{"compound": "Hf2Re", "space_group": "Cmcm", "method": "r²SCAN", "density [g/cm³]": 15.72, "energy above competing phases [meV/atom]": -2, "cohesive energy [eV/atom]": 7.02, "states at Fermi level [per eV per atom]": 0.63}
{"compound": "monoclinic NaGdGe₃₀Te₂₄Se₈", "space_group": "Cm, no. 8", "method": "r2SCAN+rVV10", "density [g/cm³]": 5.89, "cohesive energy [eV/atom]": 3.42}